DFT results

compound	system	method	remark	result
a-HfO2 (6.7 OH/nm²)	reaction O-H* + HfCl4 → O-HfCl3* + HCl at a full inhibitor layer of phenylphosphonic acid (bound by PhPO3H2 + OH* → PC6H5O3* + H* + H2O; 3.3 per nm²), 1.19 nm² cell	ωB97M-V//r2SCAN+rVV10	not checked against measurements; an unconfirmed saddle; one patch of a glass that a learned potential made	transition-state level, with the zero of energy at the separated reactants -0.19 eV; activation energy from the adsorbed state 1.21 eV; E_TS(inhibited) − E_TS(uninhibited), each at its best site 1.42 eV
TiN(111) ending in a complete oxygen layer at the would-be nitrogen sites, with every third O atom bonded to H	reaction Ru(PhEt)(Et-chd) → C16H21Ru* + H* (by C-H scission; Ru(PhEt)(Et-chd) = (1-ethyl-1,4-cyclohexadiene)(ethylbenzene)ruthenium), 0.93 nm² cell	optB88-vdW//r2SCAN+rVV10	r2SCAN+rVV10 missed its lab check on barriers; crowded by its periodic images	activation energy from the adsorbed state 3.08 eV; transition-state level, with the zero of energy at the separated reactants 1.48 eV
amorphous SiO2 surface of 4.1 OH/nm² carrying the O-WCl4* product of the WCl5 step O-H* + WCl5 → O-WCl4* + HCl	H2 adsorbed, 1.45 nm² cell, gas at 10 Pa	transition-state theory on r2SCAN+rVV10	not checked against measurements; one patch of a glass that a learned potential made; the precursor's own reaction is doubtful; the slab has a lower form	log10(equilibrium coverage) of the molecularly adsorbed species at 250 °C, as a fraction of sites and with reactions neglected -7.5